Computed values

| formula | space group | theory | result |
|---|---|---|---|
| Mn2CoAl2B2 | Cmmm | r²SCAN | net magnetic moment μ 0.00 Bohr magnetons per atom |
| monoclinic LaY₃S₆ | P2₁/m | r2SCAN+rVV10, without spin-orbit coupling, over all directions | CBM effective mass 0.74 m_0 |